Compound  Symmetry  Method  Average Cr-site bond length (first coordination sphere) [Å]
monoclinic TiCr₅  C2/m, monoclinic  DFT (r2SCAN)  2.583